compound & space group & system & method & result \\
\hline
Mn$_{3}$NCl$_{3}$ & Pm-3m & on the lattice of Mg3NCl3 & DFT (PBEsol) & mean nearest-neighbour distance 2.436 Å; avg. NN distance at the Mn site (6 neighbors) 2.436 Å \\
Pb6PAs3 & R-3m & +1.5% biaxial strain in the (0001) plane, other dimensions held & DFT (PBEsol) & mean nearest-neighbour distance 2.957 Å; minimum first-shell coordination distance d$_{min}$ of As 3.004 Å; longest As bond length in the first coordination shell 3.025 Å \\
ordered Hf$_{0.5}$Ti$_{0.5}$SSe & - & freestanding sheet, -0.8% biaxial strain in its plane & r2SCAN meta-GGA & mean nearest-neighbour distance 2.498 Å; separation of the outermost nuclei along the surface normal 3.132 Å; minimum first-shell coordination distance d$_{min}$ of Ti 2.442 Å; longest Ti bond length in the first coordination shell 2.568 Å \\
Pb$_{2}$MgF$_{6}$ & P-3m1 & on the lattice of Ca2MgF6 & DFT (PBE) & mean nearest-neighbour distance 2.195 Å; avg. NN distance at the Pb site (8 neighbors) 2.411 Å \\